L10-ordered AuFe was studied in r2SCAN meta-GGA, where its magnetization M equals 1.6 Bohr magnetons per atom.

Within r²SCANh, Ti5ZrMg4O16 in Cm is found to have a magnetization M of 0.0 Bohr magnetons per atom.

Within r2SCAN meta-GGA, GaSmCa in P63/mmc (remark: 4f moments left out) is found to have a magnetization M of 0.0 Bohr magnetons per atom.

Within r2SCAN meta-GGA, InAg5Ba in I-4m2 is found to have a magnetization M of 0.0 Bohr magnetons per atom.

TiGeTe4 in Cmc21 was studied in r²SCAN+rVV10, where its magnetization M equals 0.0 Bohr magnetons per atom.

Ca5MgO6 in C2/m was studied in r²SCAN+rVV10, where its magnetization M equals 0.0 Bohr magnetons per atom.

Within HSE06+D3, Sn5S6 in C2/m is found to have a magnetization M of 0.0 Bohr magnetons per atom.

MnAg18N6Se5O18 in P1 was studied in HSEsol (remark: the magnetic order is undecided), where its magnetization M equals 0.0 Bohr magnetons per atom.

Sr2AgAuO4 in C2/m was studied in HSE06 hybrid DFT, where its magnetization M equals 0.0 Bohr magnetons per atom.

Within r²SCAN+U, VScO3 in Ibca (remark: the magnetic order is undecided) is found to have a magnetization M of 0.4 Bohr magnetons per atom.

VAgF6 in C2/m was studied in r2SCAN meta-GGA, where its magnetization M equals 0.0 Bohr magnetons per atom.

CuRhLa in Pnma was studied in revTPSS, where its magnetization M equals 0.0 Bohr magnetons per atom.

orthorhombic perovskite ScTbO3 was studied in r2SCAN meta-GGA (remark: 4f moments left out), where its magnetization M equals 0.0 Bohr magnetons per atom.

In3AuPd5 in P63/mcm was studied in r2SCAN meta-GGA, where its magnetization M equals 0.0 Bohr magnetons per atom.

Within r2SCAN meta-GGA, ZnSnSb2 in I-42d is found to have a magnetization M of 0.0 Bohr magnetons per atom.

Li5SbO5 in C2/m was studied in r²SCAN+rVV10, where its magnetization M equals 0.0 Bohr magnetons per atom.

In24GeSi23O72 in P312 was studied in r2SCAN meta-GGA, where its magnetization M equals 0.0 Bohr magnetons per atom.

Al4Hf2C5 in R-3m was studied in r2SCAN meta-GGA, where its magnetization M equals 0.0 Bohr magnetons per atom.

IrMgF6 in R-3 was studied in r2SCAN meta-GGA (remark: the magnetic order is undecided), where its magnetization M equals 0.1 Bohr magnetons per atom.

Within r²SCAN+rVV10, rock-salt MgS is found to have a magnetization M of 0.0 Bohr magnetons per atom.

Within r2SCAN meta-GGA, SnSr3Cl8 in I4/mmm is found to have a magnetization M of 0.0 Bohr magnetons per atom.

Cd2Ag3Rb in P6/mmm was studied in r2SCAN meta-GGA, where its magnetization M equals 0.0 Bohr magnetons per atom.

famatinite-type Cu3AsSe4 was studied in HSEsol, where its magnetization M equals 0.0 Bohr magnetons per atom.

CaBaGe in Pnma was studied in r²SCAN+rVV10, where its magnetization M equals 0.0 Bohr magnetons per atom.

Within r2SCAN meta-GGA, YMgCu4 in F-43m is found to have a magnetization M of 0.0 Bohr magnetons per atom.

Within r²SCAN+rVV10, Y3AsTe3 in P21/m is found to have a magnetization M of 0.0 Bohr magnetons per atom.

ZnPd3Sr4 in Pmm2 was studied in r²SCAN+rVV10, where its magnetization M equals 0.0 Bohr magnetons per atom.

Na6Sr18ScRu5O36 in P-3 was studied in r2SCAN meta-GGA (remark: the magnetic order is undecided), where its magnetization M equals 0.2 Bohr magnetons per atom.

CuPdSr2 in P63/mmc was studied in r²SCAN+rVV10, where its magnetization M equals 0.0 Bohr magnetons per atom.

Within r2SCAN meta-GGA, Hf2Ba3Se7 in I4/mmm is found to have a magnetization M of 0.0 Bohr magnetons per atom.

Fe2Ge3O8 in C2/m was studied in r²SCAN+U, where its magnetization M equals 0.0 Bohr magnetons per atom.

Within r²SCAN+U, MnNiCuO4 in P4322 is found to have a magnetization M of 0.6 Bohr magnetons per atom.